According to r2SCAN, an In atom (bonded to 5 O at 2.08 to 2.25 Å) in non-crystalline InGaZnO4 formed by cooling at 270 kelvin per picosecond (defect-free, melt-quenched sample 5) (remark: such values missed their lab check, which had only other elements; a learned potential made the glass) has an indium-115 quadrupolar coupling C_Q of 247 MHz and a quadrupole asymmetry parameter η of 0.72.